Crystal  Case  Theory  Remark  log₁₀[k(25 °C)/s⁻¹] for reaction from the adsorbed complex  log₁₀[k(250 °C)/s⁻¹] for reaction from the adsorbed complex  log₁₀[k(600 °C)/s⁻¹] for reaction from the adsorbed complex
amorphous SiO2 surface with 1.4 free OH/nm²  etch step (*O)Si(OH)3 + H2O(g) + H2O(g) → *OH + H2O(g) + Si(OH)4(g) (H2O breaking the last Si-O back bond, with a second H2O as the proton's relay; once the site has reacted with 2 H2O), Si site with initial Si-O bond lengths of 1.62, 1.63, 1.63 and 1.64 Å, cleavage of the 1.64 Å bond, 1.45 nm² surface cell  transition-state theory on r2SCAN+rVV10  this method missed its lab check on barriers; a higher saddle may lie on the way; one patch of a glass that a learned potential made; one site of one small amorphous model; the barrier may be largely the molecule's release from another site; the products lie above the transition state; the surface is metastable, as it has a lower form  -24.8  -8.5  0.2